SeS (space group P4/mmm), (001) surface, 13.7 Å film / DFT-LDA / average nearest-neighbor distance ⟨dNN⟩: 2.582 Å / z_max − z_min of the slab's atomic positions: 10.65 Å / closest atom–atom distance: 2.483 Å